Simulation summary

At the r2SCAN level, stibiocolumbite (NbSbO4) shows a field gradient Vzz (Nb) of 7.98 ×10²¹ V/m², a field gradient's asymmetry (Nb) of 0.41, a quadrupole coupling size (Nb) of 61.8 MHz, a highest NQR line (Nb) of 10.2 MHz, a field gradient Vzz (Sb) of -34.2 ×10²¹ V/m² and a field gradient's asymmetry (Sb) of 0.24.
At the r2SCAN+rVV10 level, Rb3CeY2Te6 (C2/m) shows a field gradient Vzz (Y) of 0.28 ×10²¹ V/m² and a field gradient's asymmetry (Y) of 0.24.
According to r2SCAN+rVV10, Tl2Sr3I8 (C2/m) has a field gradient Vzz (Tl) of -5.32 ×10²¹ V/m² and a field gradient's asymmetry (Tl) of 0.53.
According to r2SCAN, Ni9Sn2S2 (I-4m2) has a field gradient Vzz (Sn) of -1.10 ×10²¹ V/m², a field gradient's asymmetry (Sn) of 0.86, a field gradient Vzz (S) of -2.87 ×10²¹ V/m², a field gradient's asymmetry (S) of 0.26, a quadrupole coupling size (S) of 4.82 MHz and a highest NQR line (S) of 2.44 MHz.
At the r2SCAN level, Pt3CuZn (C2/c) shows a field gradient Vzz (Cu) of -1.94 ×10²¹ V/m², a field gradient's asymmetry (Cu) of 0.19, a quadrupole coupling size (Cu) of 10.3 MHz, a highest NQR line (Cu) of 5.20 MHz, a field gradient Vzz (Zn) of -2.72 ×10²¹ V/m² and a field gradient's asymmetry (Zn) of 0.13.
According to r2SCAN+rVV10, α-Hg3S2Cl2 has a field gradient Vzz (S) of -4.89 ×10²¹ V/m², a field gradient's asymmetry (S) of 0.00, a quadrupole coupling size (S) of 8.20 MHz, a highest NQR line (S) of 4.10 MHz, a field gradient Vzz (Cl) of -4.75 ×10²¹ V/m² and a field gradient's asymmetry (Cl) of 0.00.
At the r2SCAN+rVV10 level, GaGeI (Cmcm) shows a field gradient Vzz (Ga) of -15.8 ×10²¹ V/m², a field gradient's asymmetry (Ga) of 0.40, a quadrupole coupling size (Ga) of 65.3 MHz, a highest NQR line (Ga) of 33.5 MHz, a field gradient Vzz (Ge) of -2.78 ×10²¹ V/m² and a field gradient's asymmetry (Ge) of 0.51.
According to r2SCAN, AgCoCr4Se8 (F-43m) has a field gradient Vzz (Ag) of 0.00 ×10²¹ V/m², a field gradient Vzz (Co) of 0.00 ×10²¹ V/m², a field gradient Vzz (Cr) of -0.59 ×10²¹ V/m², a field gradient's asymmetry (Cr) of 0.00, a quadrupole coupling size (Cr) of 2.13 MHz and a highest NQR line (Cr) of 1.07 MHz.
According to r2SCAN, NpCo2GeC (Cmcm) has a field gradient Vzz (Co) of 2.64 ×10²¹ V/m², a field gradient's asymmetry (Co) of 0.46, a quadrupole coupling size (Co) of 26.8 MHz, a highest NQR line (Co) of 5.61 MHz, a field gradient Vzz (Ge) of 4.13 ×10²¹ V/m² and a field gradient's asymmetry (Ge) of 0.20.
At the r2SCAN level, HfTi3C2S2 (P3m1) shows a field gradient Vzz (Hf) of 2.67 ×10²¹ V/m², a field gradient's asymmetry (Hf) of 0.00, a quadrupole coupling size (Hf) of 217 MHz and a highest NQR line (Hf) of 46.6 MHz.
According to r2SCAN, CaAgGa2Al (I-4m2) has a field gradient Vzz (Ca) of 0.86 ×10²¹ V/m², a field gradient's asymmetry (Ca) of 0.00, a quadrupole coupling size (Ca) of 0.848 MHz, a highest NQR line (Ca) of 0.182 MHz, a field gradient Vzz (Ag) of -1.97 ×10²¹ V/m² and a field gradient's asymmetry (Ag) of 0.00.
At the r2SCAN level, RhIn3 (P42/mnm) shows a field gradient Vzz (Rh) of 2.00 ×10²¹ V/m² and a field gradient's asymmetry (Rh) of 0.20.